{"formula": "CsLi2Sb", "sg": "Pmmn", "xc": "PET-OMat-S (machine-learned potential)", "softest optical mode frequency at q = 0 (negative if unstable) [cm⁻¹]": 27.50}
{"formula": "Ba3In3Ge2SbO14", "sg": "#150", "xc": "r²SCAN", "cell volume per atom [A^3/atom]": 16.0}
{"formula": "Sr2Mg4BiSb3", "sg": "#38", "xc": "GGA-PBEsol", "ΔH_f [eV atom⁻¹]": -0.63}
{"formula": "CsHF", "sg": "#12", "case": "uniaxial strain ε = -1.5% along [100]", "xc": "vdW-DF3-opt1", "cell volume per atom [A^3/atom]": 21.3}
{"formula": "LaAuCo2", "sg": "#160", "xc": "GGA-PBEsol", "cell volume per atom [A^3/atom]": 18.7}
{"formula": "GaBNSb", "sg": "#156", "case": "under biaxial strain of +2.4% in the (0001) plane", "xc": "PET-OMat-S (machine-learned potential)", "cell volume per atom [A^3/atom]": 16.3}
{"formula": "MgYPdAg", "sg": "#160", "case": "with the lattice vectors of MgLaPdAg", "xc": "r2SCAN+D3(BJ)", "density of states within about 0.2 eV of the Fermi energy [states/eV per atom]": 0.591, "avg. Fermi velocity v_F [10⁵ m/s]": 5.594}
{"formula": "Sn5Ge2Si3", "sg": "Imm2", "case": "-0.8% biaxial strain in the (100) plane", "xc": "OFR2", "density of states within about 0.2 eV of the Fermi energy [states/eV per atom]": 0.093}
{"formula": "CdTe", "sg": "#160", "xc": "r2SCAN+SOC", "remark": "doubtful: it includes the strain energy of another functional's geometry", "ΔH_f [eV atom⁻¹]": -0.56, "measured": "CdTe (F-43m): formation enthalpy = -102 kJ/mol (293 K)"}
{"formula": "Nb4Pt", "sg": "#166", "xc": "HSE", "density of states within about 0.2 eV of the Fermi energy [states/eV per atom]": 0.754}
{"formula": "Sc2ZnIn", "sg": "#225", "xc": "GGA-PBEsol", "cell volume per atom [A^3/atom]": 19.9}
{"formula": "LuTaSe4", "sg": "#13", "xc": "BEEF-vdW", "remark": "without LO-TO splitting", "highest-frequency Γ mode without LO–TO splitting [cm⁻¹]": 254}
{"formula": "Cs2SnCl4Br2", "sg": "C2/m", "xc": "vdW-DF2", "remark": "without LO-TO splitting", "highest-frequency Γ mode without LO–TO splitting [cm⁻¹]": 240}
{"formula": "CdPb5Se3Te3", "sg": "#156", "xc": "PET-OMAD-S (machine-learned potential)", "Hill-averaged shear modulus G_H [GPa]": 6.70, "Young's modulus E in the Hill approximation [GPa]": 18.92, "c11 [GPa]": 48.02, "c12 [GPa]": 46.54, "c13 [GPa]": 10.70, "c33 [GPa]": 87.67}
{"formula": "AuS2I", "sg": "#20", "xc": "rVV10", "remark": "doubtful: two programs disagree under rVV10", "effective mass of electrons [m0]": 0.66}
{"formula": "Mg2Pb2SnS5", "sg": "#160", "case": "uniaxial strain ε = +1.2% along [0001]", "xc": "HSE", "computed minimum vertical band gap [eV]": 1.308, "strain energy per atom [meV per atom]": 0.825, "σ_uniaxial (tensile > 0) [GPa]": 0.988}
{"formula": "RbPbI3", "sg": "#62", "xc": "r²SCAN", "ΔH_f [eV atom⁻¹]": -1.32}
{"formula": "BaSrZnO2Br2", "sg": "#8", "xc": "HSE", "remark": "doubtful: it includes the strain energy of another functional's geometry", "mixing energy relative to Ba2ZnO2Br2 and Sr2ZnO2Br2 in the C2/m structure [meV per atom]": 5.687}
{"formula": "Mg3PtCu2", "sg": "#123", "xc": "GGA-PBEsol", "ΔH_f [eV atom⁻¹]": -0.31}
{"formula": "MnAlF5", "sg": "#71", "case": "under biaxial strain of +0.8% in the (100) plane", "xc": "DD-r2SCANH", "computed bandgap energy [eV]": 9.65}
{"formula": "SrTl2O2", "sg": "#166", "case": "with the lattice vectors of CaTl2O2", "xc": "HSEsol", "computed minimum vertical band gap [eV]": 2.352}
{"formula": "MgNi2Ga", "sg": "P63/mmc", "xc": "r²SCAN", "ΔH_f [eV atom⁻¹]": -0.27}
{"formula": "Ga2SbSe", "sg": "#123", "xc": "r²SCAN", "density of states within about 0.2 eV of the Fermi energy [states/eV per atom]": 0.318}
{"formula": "HfGaZn", "sg": "Imma", "case": "on the lattice of HfGaAl", "xc": "HISS", "computed bandgap energy [eV]": 0.00}
{"formula": "Tl2SBr5Cl", "sg": "#107", "xc": "GGA-PBEsol", "effective mass of electrons [m0]": 0.32}
{"formula": "In3Al2P3As2", "sg": "#44", "case": "under biaxial strain of +2% in the (001) plane", "xc": "GGA-PBEsol", "strain energy per atom [meV per atom]": 5.481, "⟨σ_∥⟩ (tension positive) [GPa]": 1.774}
{"formula": "BaCaOS", "sg": "P63mc", "xc": "SevenNet-0 (machine-learned potential)", "softest optical mode frequency at q = 0 (negative if unstable) [cm⁻¹]": 46.34}
{"formula": "β-cristobalite AlPO4", "xc": "RPA@r2SCAN", "ΔH_f [eV atom⁻¹]": -2.84, "measured": "AlPO4 (phase not stated): formation enthalpy = -1733 kJ/mol (298 K)"}
{"formula": "Y3ZrTi2N6", "sg": "#12", "xc": "HISS", "computed bandgap energy [eV]": 0.00}
{"formula": "KLi2PO3S", "sg": "Cm", "xc": "r²SCAN", "static relative permittivity": 8.0}
{"formula": "Ga2Al3As5", "sg": "#160", "xc": "SG4", "hole effective mass (harmonic mean over directions) [m0]": 0.170}
{"formula": "InGeCrF6", "sg": "#143", "xc": "r2SCAN+rVV10", "remark": "doubtful; without LO-TO splitting", "highest-frequency Γ mode without LO–TO splitting [cm⁻¹]": 576}